Calculated properties

compound & symmetry & system & functional & result \\
\hline
NiAs-type ScTe & - & ε_biax = -1.5% in the (101̄0) plane & DFT (LDA) & average volume per atom 24 A^3/atom \\
GaBiO & No. 166 & - & rev-vdW-DF2 & average DOS within approximately ±0.2 eV of the Fermi level 0.262 states/eV per atom \\
Fe₂CoPt₂Ni₃ & No. 47 & at p = 8 GPa & EAM (force field) & average volume per atom 11 A^3/atom \\
CN & No. 187 & - & RPA@r2SCAN & enthalpy of formation 3.4 eV per atom \\
MnRhCoSi & No. 216 & ε_biax = -2% in the (001) plane & PBEsol+DMFT & max. long-lived d moment (PM state) 3.541 μ_B; largest instantaneous d-shell magnetic moment 3.699 μ_B \\
Mg2BiI & P4/mmm & - & WC & average volume per atom 29 A^3/atom \\
Ni₃AlAg₂Cu₉ & No. 8 & - & DFT-HSE06 & net magnetic moment μ 0.1 Bohr magnetons per atom \\
MgVBr₆ & No. 148 & ε_biax = +3% in the (0001) plane & DFT-PBEsol & average volume per atom 26 A^3/atom \\